First-principles data

## amorphous HfO2 with 6.7 OH per nm², ZrCl4 adsorbed on a full inhibitor layer of aniline (bound by aniline + OH* → C6H6N* + H2O; 4.2 per nm²), 1.19 nm² cell
transition-state theory on HSE06-D3(BJ)//r²SCAN+rVV10 results
remark: not checked against measurements; one patch of a glass that a learned potential made; with estimated vibrations
Arrhenius activation energy of molecular desorption (250 °C): 0.73 eV
log10 of the rate constant of molecular desorption in s⁻¹ (150 °C): 10.1
log10 of the rate constant of molecular desorption in s⁻¹ (250 °C): 11.8
log10 of the rate constant of molecular desorption in s⁻¹ (350 °C): 12.9